With r2SCAN, we obtain for a Pb_V center in VTiO3 (space group #161) (x_Pb = 12.5%) (remark: not the ground state) a net spin moment of the cell of 21 μB and a largest spin moment on one atom of 2.357 μB.
Calculations on a Cl_S center in millerite (NiS) (x_Cl = 16.7%) with PBEsol yield a density of states within about 0.4 eV of the Fermi level of 0.630 states/eV per atom.
With HSEsol, we obtain for orthorhombic tridymite (SiO2) (space group #20) a calculated band gap of 7.30 eV. Measurements on SiO2 (amorphous, fused silica) find a band gap of 9.0 eV (298 K).
Calculations on the (1 1 1) Ni surface (space group #225) (10.2 Å thick film) with LDA (remark: doubtful: it includes the strain energy of another functional's geometry) yield a surface energy of 2.88 J/m². Measurements on Ni (Fm-3m) find a mean surface energy of 2.3 J/m².
Calculations on the (0 1 0) Co2WHfSi2 surface (space group #26) (21.2 Å thick film) with AM05 yield a density of states within about 0.2 eV of the Fermi level of 0.602 states/eV per atom.
With LDA, we obtain for a Ni_i⁰ center in Al5Cu2Ni2Pt (space group #156) (relative to the pure elements, supercell of 30 atoms) a formation energy of -0.89 eV.
Calculations on a Sb_Ge center in rutile GeO2 (1 out of 8) with PBEsol (remark: doubtful) yield a substitution energy of 2.59 eV.
With PBEsol, we obtain for the (1 0 0) Cu2Sb-type AlMnGe surface (space group #129) (5.8 Å thick film) a surface energy of 1.71 J/m².
Calculations on the (0 0 1) rock-salt YN surface (4.9 Å thick film) with HSE06@PBE yield an electron affinity of 1.84 eV.
With PBEsol, we obtain for a Ni_Fe center (4-fold site) in Fe3O4 (space group #227) (1 out of 12) (remark: not the ground state; doubtful: the average over energy may be far from the value at the Fermi level itself, and can even change the other way) a density of states within about 0.4 eV of the Fermi level of 0.869 states/eV per atom.
With PBEsol, we obtain for D03 Fe3Ga (space group Fm-3m) a net magnetic moment of 1.48 μB per atom.
With r²SCAN+D3(BJ), we obtain for an In_Sn center in SnHfS4 (space group #164) (1 out of 4) a substitution energy of 0.72 eV.
Calculations on a V_Sb⁰ center (6-fold site) in Zn4Sr3Sb4 (space group #12) (33-atom host supercell) with PBEsol yield a density of states within about 0.4 eV of the Fermi level of 0.304 states/eV per atom.
Calculations on an Y_Ga⁰ center in GaSc2YN4 (space group #160) (32-atom host supercell) with PBE yield a mean outward shift of the defect site's first shell of neighbours of 0.091 Å and a largest shift of a host atom of 0.111 Å.
Calculations on a V_W⁰ center (next to 8 Ge and 2 Si) in WGeSi (space group #8) (relative to the pure elements, supercell of 36 atoms) with AM05 (remark: doubtful: it includes the strain energy of another functional's geometry) yield a formation energy of 1.92 eV.
With PBEsol, we obtain for the (1 0 0) Sr2CN2Cl2 surface (space group #12) (14.3 Å thick film) an ionization potential of 4.66 eV.
With RPBE, we obtain for the (0 0 1) MoW2Si6 surface (space group #21) (6.6 Å thick film) (remark: doubtful: it includes the strain energy of another functional's geometry) a surface energy of 1.90 J/m².
Calculations on the (11-20) rhombohedral Bi surface (11.3 Å thick film) with PBEsol yield a mean distance to the nearest neighbour of 2.984 Å, a distance between the film's outermost nuclei of 8.741 Å and a shortest distance between two atoms of 2.923 Å.
Calculations on a V_Ta⁰ center in Nb3TaC4 (space group #187) (relative to the pure elements, supercell of 32 atoms) with PBE (remark: doubtful: it includes the strain energy of another functional's geometry) yield a formation energy of 4.35 eV.
With r2SCAN, we obtain for InY7O12 (space group #6) a calculated band gap of 3.51 eV.
Calculations on a N_C⁰ center (next to 3 Hf and 3 Zr) in Zr2Hf2C3N (space group #166) (relative to the pure elements, supercell of 32 atoms) with PET-OMAD-S (machine-learned potential) yield a formation energy of -2.17 eV.
Calculations on the (1 0 0) CoFeMn surface (space group #42) (6.8 Å thick film) with PBEsol (remark: doubtful) yield a net magnetic moment of 2.13 μB per atom.
With PBEsol, we obtain for the (11-20) CdMgSSe surface (space group #156) (16.7 Å thick film) an electron affinity of 4.22 eV.
Calculations on Sn3GeO8 (space group I-42m) with PBEsol (remark: doubtful: it includes the strain energy of another functional's geometry) yield a formation energy of -1.62 eV per atom.